DFT results

Ba6GaBi2 (P-62m) was studied in PET-MAD-S 1.6 (machine-learned potential), where its ΔE_f equals -0.82 eV atom⁻¹.
Within SevenNet-0 (machine-learned potential), Al3 As2 P1 (Cmc21) is found to have a ΔE_f of -0.54 eV atom⁻¹.
Sc4ZrRh5 (P4/mmm) was studied in r2SCAN+SOC (remark: doubtful: it includes the strain energy of another functional's geometry), where its ΔE_f equals -1.03 eV atom⁻¹.
Within GGA-PBEsol, Ag1 O3 P1 S1 Zn1 (P1) is found to have a ΔE_f of -1.36 eV atom⁻¹.
In2 Pd3 Zn1 (P4/mmm) was studied in r²SCAN, where its ΔE_f equals -0.56 eV atom⁻¹.
As2 Cu2 P1 Sb1 Sn2 (P1) was studied in GGA-PBEsol, where its ΔE_f equals 0.03 eV atom⁻¹.
Within GGA-PBEsol, In2 La2 O8 Rb1 Tl3 (C2/m) is found to have a ΔE_f of -1.80 eV atom⁻¹.
Within RPA@r2SCAN, Cl1 F1 H8 N2 (F-43m) is found to have a ΔE_f of -0.67 eV atom⁻¹.
Within GGA-PBEsol, Au3 Cu6 Zn2 (C2/m) is found to have a ΔE_f of -0.11 eV atom⁻¹.
LiTl2TiCl6 (R-3) was studied in GGA-PBEsol, where its ΔE_f equals -1.45 eV atom⁻¹.
Within r²SCAN, Au1 Ni1 Sn6 (C2/m) is found to have a ΔE_f of -0.01 eV atom⁻¹.
Ag1 Mg5 Zn2 (I4/mcm) was studied in HSE06, where its ΔE_f equals -0.07 eV atom⁻¹.
Within r²SCAN, Ge2 La1 Mn3 (P63/mmc) (remark: doubtful) is found to have a ΔE_f of -0.41 eV atom⁻¹.
Hf5 Ni4 Ti1 Zn2 (I4/mmm) was studied in PET-OMat-S (machine-learned potential), where its ΔE_f equals -0.32 eV atom⁻¹.
Within PET-OMAD-S+D3(BJ) (machine-learned potential), K5 Li1 Sb2 (R-3m) is found to have a ΔE_f of -0.47 eV atom⁻¹.
Within HSE06, In2 Ir2 Pd1 Ti3 Zn1 (Amm2) (remark: doubtful: it includes the strain energy of another functional's geometry) is found to have a ΔE_f of -0.67 eV atom⁻¹.
Within LDA, La1 O6 Ru2 Sc1 (R3) (remark: doubtful: it includes the strain energy of another functional's geometry) is found to have a ΔE_f of -2.39 eV atom⁻¹.
Ge1 Ni2 Zn2 (P-3m1) was studied in BEEF-vdW (remark: doubtful: it includes the strain energy of another functional's geometry), where its ΔE_f equals -0.19 eV atom⁻¹.
Ge1 Mn1 Sc1 (Pnma) was studied in GGA-PBEsol (remark: not the ground state), where its ΔE_f equals -0.57 eV atom⁻¹.
Ga1 Pt3 Zn2 Zr3 (Amm2) was studied in r²SCAN, where its ΔE_f equals -0.97 eV atom⁻¹.
Within HSE06, Cs2SnF6 (Fm-3m) is found to have a ΔE_f of -2.86 eV atom⁻¹.
Cd2OS (Cm) was studied in r2SCAN+D3(BJ), where its ΔE_f equals -0.98 eV atom⁻¹.
Within r²SCAN, Mn1 Rh4 Sb3 Sr2 (P-4m2) (remark: not the ground state) is found to have a ΔE_f of -0.74 eV atom⁻¹.
Within GGA-PBEsol, Ag3 Ca1 In1 (I4mm) is found to have a ΔE_f of -0.17 eV atom⁻¹.